Calculated properties

Within r2SCAN+rVV10, the (11-26) surface of KAl3SnP4 in R3m (remark: may be polar) is found to have a surface energy γ of 1.06 J m⁻².
YIrH6(01-12) in R-3m was studied in r2SCAN meta-GGA, where its surface energy γ equals 0.37 J m⁻².
TlBa2NbO6(100) in Fm-3m was studied in r2SCAN meta-GGA, where its surface energy γ equals 1.02 J m⁻².
antifluorite Li2S(111) was studied in r2SCAN meta-GGA, where its surface energy γ equals 0.39 J m⁻².
Within r2SCAN meta-GGA, HfTiTaNb3O8N4(31-1) in P2_1 is found to have a surface energy γ of 1.29 J m⁻².
Within r2SCAN meta-GGA, Y2Au6In(112) in I4/mmm is found to have a surface energy γ of 0.85 J m⁻².
HgVO3(01-2) in P-1 was studied in r2SCAN meta-GGA, where its surface energy γ equals 0.32 J m⁻².
GaSe(010) in Pnnm was studied in r2SCAN meta-GGA, where its surface energy γ equals 0.33 J m⁻².
Within r2SCAN meta-GGA, AlB2-type CaSi2(11-22) is found to have a surface energy γ of 0.48 J m⁻².
Within DFT (PBEsol), HfPd2Ag3(110) in P4/mmm is found to have a surface energy γ of 1.35 J m⁻².
Fe7Ga5Al19(10-11) in R-3 (no spin) was studied in r2SCAN meta-GGA, where its surface energy γ equals 1.47 J m⁻².
Lu2Sc4SiS5(021) in Cmcm was studied in r2SCAN meta-GGA, where its surface energy γ equals 1.10 J m⁻².